1. NiAl(111) (Pm$\bar{3}$m) contact to Sr$_2$Ge(100) (Pnma): r²SCAN+rVV10 with HSE06 band edges (remark: this method failed a lab check: a barrier's change between two metals on one substrate) electron barrier 0.326 eV, hole barrier 0.457 eV
2. Heusler Co$_2$TaGa, partner: Zn(0001), face: (1 1 0): r²SCAN+rVV10 work of adhesion to Zn(0001) by r2SCAN+rVV10 3.26 J/m²
3. Fm-3m Rb2Se(110) on I-42d CuInS2(110): r²SCAN+rVV10 with HSE06 band edges valence offset (film less substrate) -0.638 eV, conduction offset (film less substrate) 0.804 eV
4. Ba$_3$Ir on a-Al$_2$O$_3$: r²SCAN with HSE06 band edges (remark: a learned potential made the glass; doubtful) hole barrier 5.09 eV
5. Nb(110) (Im$\bar{3}$m) contact to ZnGa$_2$O$_4$(110) (Fd$\bar{3}$m): r²SCAN+rVV10 with HSE06 band edges (remark: this method failed a lab check: a barrier's change between two metals on one substrate) electron barrier 0.390 eV, hole barrier 4.03 eV
6. 2D heterostructure CdBr$_2$/HfS$_2$: r²SCAN+rVV10 with HSE06 band edges (remark: this method failed a lab check: barrier for holes) hole barrier from the lower sheet into the upper 1.02 eV
7. Li(100) (Im$\bar{3}$m) on a Zr$_3$Si(100) (P4$_2$/n) substrate: r²SCAN+rVV10 work of separation 1.81 J/m², shortest distance across 2.51 Å, contact potential -0.738 eV
8. SrTa$_2$Sb$_2$O$_9$ [Fmm2, no. 42]: DFT (r2SCAN) volume 13.9 Å³ per atom
9. FeAl$_3$Si$_2$(001) (Pbcn) on a KMnF$_3$(100) (Pm$\bar{3}$m) substrate: r²SCAN+rVV10 (remark: this method failed a lab check: work of separation) work of separation 1.49 J/m²
10. CaS(100) (Fm$\bar{3}$m)/CaUO$_4$(01$\bar{1}$2) (R$\bar{3}$m) junction: r²SCAN+rVV10 with HSE06 band edges valence offset (film less substrate) 1.97 eV, conduction offset (film less substrate) 1.78 eV
11. 1L-MoTe$_2$ contacted by NbC(100): r²SCAN+rVV10 with HSE06 band edges (remark: this method failed a lab check: a barrier's change between two contacts, against spectra) electron barrier 0.249 eV, hole barrier 1.13 eV
12. P63/mmc InGaO3(11-20) on P63mc InN(11-20): r²SCAN+rVV10 with HSE06 band edges valence offset (film less substrate) -1.38 eV, conduction offset (film less substrate) 1.23 eV
13. Ti$_3$AlC$_2$(0001) (P6$_3$/mmc) on a Nb$_3$B$_2$(100) (P4/mbm) substrate: r²SCAN+rVV10 work of separation 4.10 J/m², shortest distance across 2.17 Å, contact potential 0.959 eV
14. CdGaON [Pca2$_1$, no. 29]: r²SCAN+rVV10 density 6.62 g/cm³, energy above competing phases 49 meV/atom, cohesive energy 3.98 eV/atom
15. bilayer AgCSO$_3$F$_3$: r²SCAN+rVV10 work of separation 0.147 J/m², shear stiffness 11.8 GPa/nm, gap between the layers' outermost nuclei 2.36 Å
16. forsterite (Mg2SiO4) [Pnma]: hybrid DFT (HSE06) least vertical distance from the electrons' band to the next, near its edge, in HSE06, up to 5 eV 1.61 eV